First-principles data

| Formula | Symmetry | Functional | Result |
|---|---|---|---|
| AuCuRb2S2 | #12 | r²SCAN+rVV10 | Cu quadrupolar coupling constant CQ (absolute value) 43.7 MHz; highest pure quadrupole resonance frequency of copper 22.2 MHz; zz component of the S electric-field-gradient tensor in its principal axis system 9.04 ×10²¹ V/m²; asymmetry parameter of the electric field gradient at S 0.84; S quadrupolar coupling constant CQ (absolute value) 15.2 MHz; highest pure quadrupole resonance frequency of sulfur 8.44 MHz |
| K4CeY3S8 | R-3m | r²SCAN+rVV10 | computed energy band gap 0.68 eV |
| GaO6RhSr3 | #167 | DFT-r2SCAN | electron effective mass mn* (density of states) 0.50 m_0; conduction-band effective DOS at 300 K 9e+18 cm^-3; E_CB2 − E_CB1 0.11 eV; hole mass 3.5 m_0; density of states effective mass of holes 8.1 m_0; effective density of states in the valence band at 300 K 5.8e+20 cm^-3 |
| PaRb2S6Y2 | #12 | r²SCAN+rVV10 | cell volume per atom 29.6 Å³ per atom |
| C13H9NOS | #4 | r²SCAN+rVV10 | N quadrupolar coupling constant CQ (absolute value) 4.51 MHz; highest pure quadrupole resonance frequency of nitrogen 3.44 MHz; zz component of the S electric-field-gradient tensor in its principal axis system 17.8 ×10²¹ V/m²; asymmetry parameter of the electric field gradient at S 0.98; S quadrupolar coupling constant CQ (absolute value) 29.8 MHz; highest pure quadrupole resonance frequency of sulfur 17.1 MHz |
| Pm3AgO6 | P-1 | DFT-r2SCAN | electron occupation of the 4d subshell per silver atom 9.1; silver 4d band centre (filled states only, valence band top at zero) -4.08 eV; electron occupation of the 5d subshell per promethium atom 1.2; promethium 5d band centre (filled states only, valence band top at zero) -2.05 eV; electron occupation of the 2p subshell per oxygen atom 4.9; oxygen 2p band centre (filled states only, valence band top at zero) -1.51 eV |
| InK9Se7 | #14 | r²SCAN+rVV10 | electron occupation of the 3p subshell per potassium atom 6.0; potassium 3p band centre (filled states only, valence band top at zero) -13.41 eV; electron occupation of the 5s subshell per indium atom 1.0; indium 5s band centre (filled states only, valence band top at zero) -5.54 eV; electron occupation of the 5p subshell per indium atom 1.7; electron occupation of the 4p subshell per selenium atom 5.1 |
| C18H20N6O6 | #2 | r²SCAN+rVV10 | effective hole mass 6° away from the [1−11] direction 4.8 m_0; effective hole mass 4° away from the [1−1−1] direction 7.3 m_0 |